First-principles data

At the DFT-HSE06 level, the silver manganese lead selenide Ag2MnPbSe4 (No. 121) shows a volume of 28.2 Å³ per atom.
According to r2SCAN+rVV10, Mg2HgZnTeS3 (No. 8) (remark: doubtful: it includes the strain energy of another functional's geometry) has a formation energy of -1.00 eV per atom.
According to SCAN+rVV10, Ga2Te5 (I4/m) has a formation energy of -0.23 eV per atom.
At the DFT-PBEsol level, WRuCu2 intermetallic (No. 38) (remark: without LO-TO splitting) shows a highest zone-center phonon frequency of 266 cm⁻¹.
At the HISS level, Ni6SiSb (P4/mmm) shows a volume of 11.2 Å³ per atom.
At the DFT-PBEsol level, HfCu2Zn (P4/mmm) (on the lattice of HfIr2Zn) shows a density of states within about 0.2 eV of the Fermi level of 0.866 states/eV per atom, a Drude plasma energy (mean over directions) of 5.922 eV, a Drude plasma energy (in the basal plane) of 5.251 eV, a Drude plasma energy (along c) of 7.075 eV, a resistivity times mean free path, ρλ (mean over directions) of 7.512 10⁻¹⁶ Ω m² and a resistivity times mean free path, ρλ (in the basal plane) of 8.995 10⁻¹⁶ Ω m².
According to DFT-r2SCAN, NaCl-type SrO (uniaxial strain ε = +0.5% along [110]) has a lowest optical phonon at the zone centre (negative if imaginary) of 213.0 cm⁻¹.
At the DFT-PBEsol level, TiPd2 intermetallic (No. 139) (uniaxial strain ε = +2% along [100]) shows a volume of 14.8 Å³ per atom.
At the DFT-r2SCAN level, the rubidium potassium sodium selenide RbKNa2Se2 (No. 99) (remark: doubtful) shows a hole mass (harmonic mean over directions) of 1.328 m_e.
At the DFT-HSE06 level, Ca2Au intermetallic (No. 139) (with the lattice vectors of Ca2Rh) shows a mean Fermi velocity of 5.902 10⁵ m/s.
At the PBEsol+DMFT level, Ti3Mn2Ru intermetallic (No. 123) shows a largest lasting moment of a d shell in the paramagnet of 0.476 μB, a largest instantaneous moment of a d shell of 1.958 μB and a mass enhancement of the quasiparticles of 1.384.
At the DFT-r2SCAN level, the magnesium cadmium zinc telluride MgCdZn2Te4 (No. 121) shows a formation energy of -0.67 eV per atom.
According to DFT-HSE06, AgIn2Ga intermetallic (No. 8) (remark: doubtful) has a density of states within about 0.2 eV of the Fermi level of 0.284 states/eV per atom and a mean Fermi velocity of 11.38 10⁵ m/s.
At the PET-OMat-S (machine-learned potential) level, the molybdenum vanadium nitride MoV2N (No. 12) shows a volume of 11.9 Å³ per atom.
According to DFT-r2SCAN, Zn5SSe4 (No. 119) has a lowest optical phonon at the zone centre (negative if imaginary) of 55.37 cm⁻¹, a mean lattice thermal conductivity at 300 K of 14.47 W/(m K), a lattice thermal conductivity across the c axis at 300 K of 15.97 W/(m K) and a mean lattice thermal conductivity at 300 K with a single isotope of each element of 15.11 W/(m K).
At the DFT-r2SCAN level, InSn (C2/m) shows a volume of 26.9 Å³ per atom.
At the DFT-HSE06 level, the lutetium copper oxide Lu3CuO6 (No. 2) (uniaxially strained by +3% along [100], zero transverse strain) shows a mean distance to the nearest neighbour of 2.016 Å, a shortest distance from O to its first shell of neighbours of 1.834 Å and a longest distance from O to its first shell of neighbours of 2.269 Å.
According to MS-PBEl, ZnZr3 intermetallic (No. 59) (remark: doubtful: it includes the strain energy of another functional's geometry) has a formation energy of -0.10 eV per atom.
At the MACE-MPA-0 (machine-learned potential) level, Na2Li2SrP2 (R-3m) shows an elastic constant C44 of 27.03 GPa, a Poisson's ratio (Hill average) of 0.212, a longitudinal speed of sound in a polycrystal of 5.884 km/s, a transverse speed of sound in a polycrystal of 3.558 km/s and an elastic Debye temperature of 423.9 K.
In experiments on Sb2O3 (orthorhombic, Pccn), the optical gap is 3.3 eV. At the HSE06+D3(BJ) level, Sb2O3 (No. 2) shows a calculated smallest direct gap of 4.246 eV.
According to DFT-PBEsol, TiRu7 intermetallic (No. 225) (remark: doubtful) has a density of states within about 0.2 eV of the Fermi level of 1.067 states/eV per atom.
According to PET-OMat-S (machine-learned potential), the titanium osmium phosphide Ti2Os3P2 (No. 160) has a volume of 14.8 Å³ per atom.
At the DFT (LDA) level, CuPbAsO4 (No. 2) shows a calculated band gap of 1.94 eV.
According to MS2, Ga4Sb3As (P3m1) has a density of states within about 0.2 eV of the Fermi level of 0.029 states/eV per atom.
At the vdW-DF-cx level, Y3NiIn2Al3 intermetallic (No. 189) shows a density of states within about 0.2 eV of the Fermi level of 0.356 states/eV per atom.
At the DFT-r2SCAN level, La4Se3O4 (Amm2) (-0.8% biaxial strain in the (010) plane) shows a longest distance from O to its first shell of neighbours of 2.434 Å and a strain normal to the (010) plane of 0.505 %.
According to SCAN+rVV10, Zr3S2Se2Te2 (C2/m) has a calculated band gap of 0.00 eV.
At the r2SCAN+D3(BJ) level, Te2Se (P63mc) (remark: without LO-TO splitting) shows a highest zone-center phonon frequency of 204 cm⁻¹.
According to DFT (LDA), the titanium molybdenum tungsten carbide Ti2Mo3WC3 (No. 156) has a volume of 12.1 Å³ per atom.
According to MACE-MPA-0 (machine-learned potential), TaCu2Al3 intermetallic (No. 99) (remark: doubtful: the cell is unstable against strain in DFT) has an elastic constant C11 of 180.2 GPa, an elastic constant C12 of 83.69 GPa, an elastic constant C13 of 93.98 GPa, an elastic constant C33 of 162.1 GPa and an elastic constant C44 of -13.85 GPa.
At the WC level, MgCdPbZnSe4 (I-4) shows a highest zone-centre vibration of the computed cell of 276.0 cm⁻¹ and an energy of mixing from Mg2PbZnSe4 and Cd2PbZnSe4 in the I-42m structure of 0.849 meV/atom.
According to DFT-HSE06, SrMgCu2Cd2 intermetallic (No. 164) has a lowest optical phonon at the zone centre (negative if imaginary) of 59.73 cm⁻¹.